Computed values

At the PBE+D2 level, the point defect P_{N} in orthorhombic Ti2NbCN2 (Immm, orthorhombic) (P doping level: 25%) shows a density of states within about 0.4 eV of the Fermi energy of 0.328 states/eV per atom.
According to revPBE, rhombohedral Ti3InO6 (R3, rhombohedral) has a density of states within about 0.4 eV of the Fermi energy of 0.523 states/eV per atom, a spin polarization near the Fermi level of 70.35 % and a maximum local spin moment of 0.928 μB.
According to vdW-DF2, rhombohedral PdCu3 (R-3m, rhombohedral) (at a (111) biaxial strain of -1%) has a density of states within about 0.4 eV of the Fermi energy of 0.305 states/eV per atom.
According to PBE, the point defect Si_{Al} in rhombohedral Li3Al2 (R-3m, rhombohedral) (1 out of 14) has a density of states within about 0.4 eV of the Fermi energy of 0.177 states/eV per atom.
According to PBEsol, the point defect Fe_{Co}^0 in orthorhombic FeCoPd (Imm2, orthorhombic) (supercell of 27 atoms) has a density of states within about 0.4 eV of the Fermi energy of 1.065 states/eV per atom, a spin polarization near the Fermi level of -62.28 %, a net spin magnetisation per cell of 44.62 μB and a maximum local spin moment of 2.794 μB.
At the SCAN level, the point defect B_{C} (next to 3 Ti and 3 Zr) in trigonal ZrTi2C3 (P-3m1, trigonal) (1 out of 12) shows a density of states within about 0.4 eV of the Fermi energy of 0.174 states/eV per atom.
At the PBE level, the point defect H_{i}^0 in tetragonal Pb2TiNbO6 (P4/mmm, tetragonal) (supercell of 30 atoms) shows a density of states within about 0.4 eV of the Fermi energy of 0.193 states/eV per atom.
At the PBE+D3(BJ) level, trigonal Hf2TiSe6 (P-3m1, trigonal) (remark: doubtful) shows a density of states within about 0.4 eV of the Fermi energy of 0.202 states/eV per atom.